Within DFT (r2SCAN), tetragonal SnZnBeGeP4 in I-4 is found to have a magnetic moment of 0.00 Bohr magnetons per atom.
Within DFT (r2SCAN), YSc2Ti3B12 in P6mm is found to have a ρ_ph(300 K) along the best-conducting direction (r2SCAN, SOC-corrected where applicable) of 10.03 micro-ohm cm.
Within DFT (r2SCAN), the (312) surface of MnCo2Ga4 in P4/mmm is found to have a vacuum work function of 4.30 eV.
cubic Pt2Zr4N in Fd-3m was studied in DFT (r2SCAN), where its magnetic moment equals 0.00 Bohr magnetons per atom.
Within DFT (r2SCAN), a (311)-oriented surface of cubic NbCdBa2O6 in Fm-3m is found to have a surface energy per unit area of 0.80 J/m2.
Within r²SCAN+U, monoclinic V3Nb6O11 in C2 is found to have a ΔE_f of -2.44 eV/atom.
monoclinic CdTlRbSe3 in Cc was studied in r²SCAN+rVV10, where its bulk elastic modulus equals 27 GPa.
monoclinic SnNa2GeI3Br3 in P21/m was studied in DD-r²SCANH with spin-orbit coupling, where its DD-r²SCANH direct–fundamental gap difference E_g,dir − E_g equals 0.13 eV.
Within DFT (r2SCAN), Hg2SiP2S in I-4m2 is found to have a ΔE_f of -0.07 eV/atom.
Within DFT (r2SCAN), C15 Co2Lu (without spin polarization) is found to have a ΔE_f of -0.02 eV/atom.
YGe3 in Cmcm was studied in r²SCAN+rVV10, where its average volume per atom equals 20.4 Å3/atom.
monoclinic Be2ZnHgTe4 in Pc was studied in hybrid DFT (HSE06), where its smallest vertical energy difference, up to 5 eV, between the electron band and the next band near the conduction band edge in HSE06 equals 0.04 eV and its heavier of the HSE06 electron and hole DOS masses equals 0.65 m₀.